First-principles data

According to HSE, the (10-10) surface of Sc3Pd2Cu (P-3m1) (4.0 Å film) has a calculated energy band gap of 0.0 eV.
At the HSE level, Br4 Cl2 Se1 Tl2(101) surface (I4/m) (t_film = 11.6 Å) shows a conduction band minimum below the vacuum level of 4.5 eV.
According to r2SCAN+D3(BJ), a neutral Sb-on-S antisite in SbSBr (C2/m) (36-atom cell) has an average outward breathing displacement of the defect's nearest neighbours of 0.026 angstrom and a largest displacement of a host atom of 0.218 angstrom.
According to MS-PBEl, the neutral bismuth vacancy in Bi1 Sc5 Si2 (Fmmm) (32-atom cell, chemical potentials of the pure elements) (remark: doubtful: it includes the strain energy of another functional's geometry) has an energy of formation of 3.6 eV.
At the r²SCAN level, Cl3 La4 N1 S3 (P63mc) shows a lattice parameter a of 9.455 angstrom and a cell parameter along the c axis of 7.031 angstrom.
According to r²SCAN, Au7 Ca6 Ga1 (R3) (close dopant pair) has a density of states N(E) averaged over approximately E_F ± 0.4 eV of 0.433 states/eV per atom.
At the GGA-PBEsol level, ordered Mg0.5Cd0.5S0.5Se0.5(010) surface (Pm) (t_film = 14.6 Å) shows a conduction band minimum below the vacuum level of 4.1 eV.
According to r²SCAN, Co4 Cu1 Ni8(100) surface (C2/m) (t_film = 7.7 Å) has a calculated energy band gap of 0.0 eV.
At the HSE level, Cu1 Ga1 Pd2 Sc4 (R-3m) shows a density of states N(E) averaged over approximately E_F ± 0.4 eV of 0.473 states/eV per atom.
According to r²SCAN, a neutral Ca vacancy (site 2 of 2) in Ca4Sn3GeN8 (R-3m) (32-atom cell) has a total magnetic moment per cell of 2 Bohr magnetons and a maximum local spin moment of 0.226 Bohr magnetons.
At the WC level, C7 Ta6 W1(100) surface (C2/m) (t_film = 9.8 Å) shows a calculated energy band gap of 0.0 eV.
At the HSE12 level, ordered SnS0.2Se0.8(100) surface (C2/m) (t_film = 6.0 Å) shows an IP of 5.2 eV.
At the rev-vdW-DF2 level, In substituting for Pd (11-fold site) in Pd2Ge (P31m) (1 in 18) (remark: doubtful: it includes the strain energy of another functional's geometry) shows a ΔE_sub of 0.9 eV.
At the PET-OMAD-S (machine-learned potential) level, Al1 C1 Mo1 Ti1(11-20) surface (P63mc) (t_film = 6.0 Å) shows a surface energy σ of 2.7 J/m².
According to LDA, bismuth incorporated on the tellurium sublattice in Sc2 Se2 Te1 (Immm) (1 out of 9) (remark: doubtful: the moment doesn't fit the electron count, so bands are partly filled on this k-mesh) has a total magnetic moment per cell of 0.721 Bohr magnetons and a maximum local spin moment of 0.198 Bohr magnetons.
According to WC, Ru1 V3(001) surface (Cmcm) (t_film = 6.3 Å) has a vacuum work function of 4.4 eV.
At the HSE level, wolframite-type GaTaO4(001) surface (P2/c) (t_film = 12.4 Å) shows a calculated minimum direct band gap of 4.653 eV.
At the GGA-PBEsol level, TiWCo4Ni2 (Pmm2) shows a magnetization M of 0.2 μB per atom.
According to SevenNet-l3i5 (machine-learned potential), Mg1 O6 Si2 Sn1 (C2/c) has a ΔH_f of -2.4 eV atom⁻¹.
At the DD-RSH-CAM level, Ga5Al2N7 (R3m) (remark: doubtful: the k-mesh, or the interpolation on it, may be too coarse) shows a calculated largest energy gap near the Fermi level of 4.980 eV and a calculated ε(lowest unoccupied) − ε(highest occupied) of 4.980 eV.
At the GGA-PBEsol level, Ag3 Au4 Sn2(110) surface (C2/m) (t_film = 7.7 Å) shows a surface energy σ of 0.9 J/m².
According to HSE, Mg1 Sc1 Zr2(110) surface (P4mm) (t_film = 6.7 Å) has a vacuum work function of 3.5 eV.
At the r²SCAN level, the (10-10) surface of Pb2SnS2Te (P-3m1) (3.7 Å film) (remark: doubtful: the cell's symmetry or starting geometry may have kept it from a lower structure) shows an IP of 4.0 eV.
At the r2SCAN+rVV10 level, Cr1 Pd8(110) surface (I4/mmm) (t_film = 11.6 Å) (remark: not the ground state) shows a magnetization M of 0.3 μB per atom.